When Nd₃CuSnSe₇ (P6₃) is calculated with r2SCAN+rVV10 (remark: 4f levels left out), the energy above hull is 0.0 meV/atom, the density is 6.40 g/cm³ and the formation energy with spin-orbit coupling is -1.548 eV/atom. Experimentally, it has a density of 6.4953 g/cm³ (hexagonal, calculated from lattice parameters).

When Ca₂Ir₃Ge₄ (Cmce) is calculated with r2SCAN, the states at the Fermi level per eV per atom of its element (Ca 3d) is 0.46, the states at the Fermi level per eV per atom of its element (Ir 5d) is 0.61, the states at the Fermi level per eV per atom of its element (Ge 4s) is 0.056 and the states at the Fermi level per eV per atom of its element (Ge 4p) is 0.46.

When Ti₆RhGe₂ (P-62m) is calculated with r2SCAN, the resistivity times mean free path along worst axis is 39.0 ×10⁻¹⁶ Ω m².

We ran HSE06 on BaFeSi4O10 (P4/nmm) and found that its sizes of the largest moments within atomic spheres (Fe) is 3.45 μB.